Computed values

ordered GeSe0.5Te0.5 (Cm), (010) surface, 10.1 Å thin film
functional: r2SCAN
average nearest-neighbor distance ⟨d_NN⟩: 2.570 angstrom
z_max − z_min of the slab's atomic positions: 8.241 angstrom
min. internuclear distance: 2.376 angstrom

δ′-niobium(III) nitride, (10-10) surface, 10.1 Å thin film
functional: r2SCAN
average nearest-neighbor distance ⟨d_NN⟩: 2.179 angstrom
z_max − z_min of the slab's atomic positions: 8.831 angstrom
min. internuclear distance: 2.112 angstrom